First-principles data

When the reaction SiH4(g) + H* → SiH3* + H2(g) (exchange with a surface group; the molecule's Si atom gives one of its own H atoms to the leaving group, and takes the surface's) at a surface Si atom on H-covered Si(001)-2×1, strained by −3.0% in its plane (2.22 nm² cell) is calculated with r²SCAN+rVV10, the d_Si-Si (new bond, final state) is 2.34 Å and the bond distance of the new Si-H bond in the product state is 1.49 Å.